First-principles data

formula  theory  energy change on segregation from the bulk [eV]  electron Schottky barrier shift Δφ_Bn [eV]
Ga-doped a-Ti0.50Si0.50/Si contact (sample 2, dopant on Si site 5 in the film, coordination 6 Ti + 3 Si)  r2SCAN (VASP, unrelaxed, k points: 4)  -0.33  0.014
Al for Si in plane 1 (site 1, with 1 Ti and 4 Si as neighbours) at a contact of amorphous Ti0.50Si0.50 on Si, sample 23  HSE06+SOC  -1.20  0.121